1. alpha-V3S: r²SCAN+rVV10, from the Fermi surface direction-averaged plasma frequency 1.94 eV
2. Li5Al6H4 (R-3m): r²SCAN+rVV10, from the Fermi surface direction-averaged plasma frequency 5.68 eV
3. LuCoC2 (Amm2): r²SCAN+rVV10, from the Fermi surface direction-averaged plasma frequency 2.64 eV
4. Zr2Ni2Sn (P4/mbm): r²SCAN, from the Fermi surface direction-averaged plasma frequency 3.67 eV